We ran DFT-r2SCAN on the (11-23) surface of Zr2Co3Ga in P63/mmc and found that its surface energy per unit area is 2.1 J/m2. We ran r²SCAN+rVV10 on a (11-26) slab of HoRh3Si7 (holmium rhodium silicide) in R-3c and found that its surface energy per unit area is 1.9 J/m2. When a (11-23) slab of ErFe4B (erbium iron boride) in P6/mmm is calculated with DFT-r2SCAN, the surface energy per unit area is 2.4 J/m2. We ran DFT-r2SCAN on the (20-1) surface of Fe6Ge5 in C2/m and found that its surface energy per unit area is 1.2 J/m2. We ran r²SCAN+rVV10 on a (001) slab of Ag2GeTe3 in Cmc21 (remark: may be polar) and found that its surface energy per unit area is 0.4 J/m2. When a (11-20) slab of Fe3Al13 intermetallic in R3c (ISPIN = 1) is calculated with DFT-r2SCAN, the surface energy per unit area is 1.5 J/m2. When a (101) slab of strontium magnesium tungstate in I4/m is calculated with DFT-r2SCAN, the surface energy per unit area is 1.4 J/m2. When a (11-21) slab of dinickel silicide in P-62m (ISPIN = 1) is calculated with DFT-r2SCAN, the surface energy per unit area is 1.9 J/m2. We ran DFT-r2SCAN on the (010) surface of Sr3ZnIn in Cmcm and found that its surface energy per unit area is 0.3 J/m2. We ran DFT-r2SCAN on a (001) slab of ScSbTe in Pnma (remark: may be polar) and found that its surface energy per unit area is 0.6 J/m2. We ran DFT-r2SCAN on a (100) slab of CaLa2O4 (calcium lanthanum oxide) in Cmce (remark: may be polar) and found that its surface energy per unit area is 1.7 J/m2. We ran DFT-r2SCAN on a (210) slab of BaSrZrSnO6 in F-43m (remark: may be polar) and found that its surface energy per unit area is 1.6 J/m2. We ran r²SCAN+rVV10 on a (100) slab of In4AsSe3 in I4/mmm and found that its surface energy per unit area is 0.5 J/m2. We ran DFT-r2SCAN on the (110) surface of NaAlTe2 in I4/mcm and found that its surface energy per unit area is 0.1 J/m2. When the (01-15) surface of NaSc3Se4 in R-3m is calculated with DFT-r2SCAN (remark: perhaps lowered by a distortion), the surface energy per unit area is 0.5 J/m2. We ran DFT-r2SCAN on a (401) slab of Cu2ZnIn2S5 (copper zinc indium sulfide) in C2221 and found that its surface energy per unit area is 0.6 J/m2. We ran DFT-r2SCAN on the (031) surface of CsZnGaF6 in Imma and found that its surface energy per unit area is 0.5 J/m2. We ran DFT-r2SCAN on a (110) slab of Gd3ScO6 (gadolinium scandium oxide) in Cmc21 and found that its surface energy per unit area is 1.0 J/m2. When a (211) slab of dichromium boride in I4/mcm (ISPIN = 1) is calculated with DFT-r2SCAN, the surface energy per unit area is 3.6 J/m2. When the (113) surface of TaAl5 in P4/nmm is calculated with r²SCAN+rVV10, the surface energy per unit area is 1.5 J/m2. We ran DFT-r2SCAN on a (100) slab of CoAl2 intermetallic in Fd-3m (ISPIN = 1) and found that its surface energy per unit area is 1.9 J/m2. We ran DFT-r2SCAN on a (11-24) slab of BaZrTeO6 in P-31c and found that its surface energy per unit area is 0.8 J/m2. When a (103) slab of Ti4Cd3 intermetallic in I4/mmm is calculated with DFT-r2SCAN, the surface energy per unit area is 1.6 J/m2. We ran DFT-r2SCAN on the (110) surface of ZrTaOs in Imma and found that its surface energy per unit area is 2.7 J/m2.